Task: estimate the linear response in PBEsol result for cubic PtHg4 in Im-3m, No. 229.
Answer: electron-phonon coupling constant λ 0.20

Task: estimate the linear response in r²SCAN result for C15 CaAl2 in Fd-3m.
Answer: electron-phonon coupling constant λ 0.34

Task: estimate the linear response in PBEsol result for hexagonal SrAlSi in P63/mmc, No. 194.
Answer: electron-phonon coupling constant λ 0.60

Q: What does linear response in PBEsol give for ullmannite-type PdSbSe?
A: The electron-phonon coupling constant λ is 0.38.

Q: What does linear response in PBEsol give for rhombohedral La4Ac in R-3m, No. 166?
A: The electron-phonon coupling constant λ is 1.29.

Task: estimate the linear response in PBEsol result for B2 YbZn.
Answer: electron-phonon coupling constant λ 0.15

Task: estimate the linear response in PBEsol result for L12 ZrIr3 in Pm-3m.
Answer: electron-phonon coupling constant λ 0.40

Q: What does linear response in r²SCAN give for cubic La3Ga in Pm-3m, No. 221?
A: The electron-phonon coupling constant λ is 3.86.

Task: estimate the linear response in r²SCAN result for CsCl-type TiTc.
Answer: electron-phonon coupling constant λ 0.45

Task: estimate the linear response in PBEsol result for tetragonal CaSnH in P4/nmm, No. 129.
Answer: electron-phonon coupling constant λ 0.40

Task: estimate the linear response in r²SCAN result for tetragonal Cu2TlGa5 in P4/nmm, No. 129.
Answer: electron-phonon coupling constant λ 0.73

Q: What does linear response in PBEsol give for LiRu2Rh2 in R-3m?
A: The electron-phonon coupling constant λ is 0.29.